| Crystal | Symmetry | System | Theory | Remark | Result |
|---|---|---|---|---|---|
| reaction Ru(C2H5)Cp(CO)2(g) + 5 NH3(g) → Ru(s) + C2H4(g) + 5 HCN(g) + 2 CO(g) + 8 H2(g) | - | - | rev-vdW-DF2 | this method missed its lab check, putting depositions too far uphill | electronic reaction energy 12.71 eV; reaction free energy with each gas at 1 bar (200 °C) 4.13 eV; reaction free energy with each gas at 1 bar (300 °C) 2.76 eV; reaction free energy with each gas at 1 bar (400 °C) 1.38 eV |
| amorphous In-Ga-Zn oxide (In:Ga:Zn = 2:2:1) | - | O atom (neighbours Ga at 1.85 Å (which has 4 O), Ga at 1.87 Å (4 O), In at 2.05 Å (5 O)), defect-free, quenched sample 8 | r2SCAN ΔSCF | not checked against measurements; a learned potential made the glass | core-level O 1s binding-energy shift (relative to its element's mean in the defect-free film) 0.51 eV |
| gas-phase ligand-exchange reaction MoO2Cl2 + SiH2Cl2 → MoH(O)2Cl + SiHCl3 | - | - | ωB97X-D3(BJ) | - | activation entropy at 298 K and 1 bar (from separated reactants, singlet path) -171.6 J/(mol K); zero-point contribution to the activation enthalpy (from separated reactants, singlet path) 4.1 kJ/mol |
| gaseous ReOF3⁻ | - | anion of: trifluorooxorhenium | ωB97M-V//ωB97X-D3(BJ) | - | ground-state spin multiplicity 2 |
| Al2Pt | Fm-3m | mode I cleavage on (100), fluorite-type structure, with a stepped cut in a cell of 4.17 × 8.34 Å | r2SCAN+rVV10 on r2SCAN geometries | not checked against measurements | relaxed work of separation (both faces together, for the lowest structure found in r2SCAN) 3.85 J/m² |
| Ti3SiC2 | P6_3/mmc | Cu diffusion via vacancies, on Si's site, paired with a vacancy of Si | HSE06 on r2SCAN geometries | not checked against measurements; a hybrid on so coarse a k-mesh is unreliable in a metal; activation energies built on it missed their lab check | migration barrier (within the (001) plane) 0.84 eV |
| YSi | Cmcm | interstitial C atom | PBEsol + defect scattering theory | not checked against measurements | residual resistivity in the dilute limit (averaged over directions) 45.6 μΩ cm per at.% |
| wurtzite GaN with Sc on 25% of the cation sites | - | (0001) film at -1% biaxial strain, one quasi-random Ga36Sc12N48 cell | r2SCAN+rVV10 | - | mean Born effective charge of Ga (perpendicular to c) 2.67 e; mean Born effective charge of Ga (along c) 2.79 e; mean Born effective charge of Sc (perpendicular to c) 3.04 e; mean Born effective charge of Sc (along c) 3.25 e; mean Born effective charge of N (perpendicular to c) -2.76 e; mean Born effective charge of N (along c) -2.90 e |
| clean (010)-oriented NiSi surface (Pnma convention, b shorter than a and c) | - | surface Si atom (bonded to 4 Ni and Si, and to Cl and Ta of the adsorbate; level with the adsorbate-free surface's top heavy atom) beside intact adsorbed TaCl5, coverage 0.89 per nm² | RPBE ΔSCF on r2SCAN+rVV10 geometries | its lab check passed, but had no case like this; the thin slab distorts; the surface is metastable, as it has a lower form; at best metastable, as a reacted form is lower | core-level Si 2p3/2 binding energy (from the Fermi level, calibrated to one measured line) 100.28 eV; core-level Si 2p3/2 binding-energy shift (relative to the substrate's own line) 0.60 eV |
| amorphous In-Ga oxide (In:Ga = 1:1) | - | O atom (neighbours Ga at 1.86 Å (which has 4 O), In at 2.12 Å (5 O), In at 2.24 Å (6 O), In at 2.59 Å (6 O)), defect-free, quenched sample 2, 1 eV broadening, energy scale calibrated to ZnO's measured peak | r2SCAN with a full core hole | such values missed their lab check; a learned potential made the glass | onset of the O K-edge absorption (where the cross-section reaches 0.25 Mb) 532.00 eV; centroid of the O K-edge absorption (over 528 to 548 eV) 538.48 eV; peak energy of the O K-edge absorption (1st of 3 peaks) 533.3 eV; peak energy of the O K-edge absorption (2nd of 3 peaks) 537.5 eV; peak energy of the O K-edge absorption (3rd of 3 peaks) 546.2 eV |
| gas-phase reaction TiCl3(OMe) → TiCl2(OMe) + Cl | - | - | a collision-limit estimate on r2SCAN-D4//PBE0-D3(BJ) | not checked against measurements | log10 of an upper bound on the high-pressure rate constant in s⁻¹ (200 °C) -27.9; log10 of an upper bound on the high-pressure rate constant in s⁻¹ (300 °C) -19.9; log10 of an upper bound on the high-pressure rate constant in s⁻¹ (400 °C) -14.2 |
| Ag | Fm-3m | Ru on Ag's site at the top of the slip by 1/6[11-2] on (111) | RPBE on r2SCAN geometries | not checked against measurements | segregation energy (on the site nearest the fault plane, negative if bound) 0.070 eV; segregation energy (on the lowest site near the fault, negative if bound) -0.001 eV |
| pristine RuAl (110) facet | - | O atom (in Cl3OW; bonded to W, and to Al of the surface) of reacted WOCl4 (split into Cl3OW (on Al and Ru) and Cl (on Al and Ru)), coverage 1.00 per nm² | r2SCAN ΔSCF on r2SCAN+rVV10 geometries | its lab check passed, but had no case like this; other products may be lower | core-level O 1s binding energy (from the Fermi level, calibrated to one measured line) 530.26 eV |
| perovskite SrTiO3 | - | (001) film at -1% biaxial strain, space group I4cm, pseudocubic axes a ≤ b, single domain at 0 K and fixed strain | r2SCAN+rVV10 with PBEsol's Born charges and ε∞ | this method missed its lab check; functionals disagree on how polar it is; seems to include a switch that may be irreversible; the cell is polar, so this may be a frozen ferroelectric's response; omits the quantum motion that keeps real SrTiO3 non-polar | permittivity between fields of ±1 MV/cm (normal to the film) 273; polarization induced by 1 MV/cm (normal to the film, in the stiffer sense) 6.89 μC/cm²; energy density stored at 1 MV/cm (normal to the film, in the stiffer sense) 3.13 J/cm³ |
| α-SnO | P4/nmm | Ba on Sn's site | DFT-HSE06 | - | distance from the Ba atom to its nearest neighbour, O (charge 0) 2.56 Å; displacement of the Ba atom from the lattice site (charge 0) 0.29 Å |
| Ti at the Ru(0001)/O-terminated α-quartz SiO2(0001) coincidence interface | - | one solute atom per 0.82 nm², matched at 13:4 surface cells, rotated by 13.9°, SiO2 strained by -0.9% and -0.9% | DFT-r2SCAN | not checked against measurements; an idealized interface, with no sites tried inside the SiO2; a lower, rearranged form isn't counted; the fracture surfaces are metastable; the bare oxygen-rich face may have a lower form | free-surface segregation energy from a substitutional site in bulk Ru (negative if bound) (solute on the Ru fracture surface) -0.46 eV |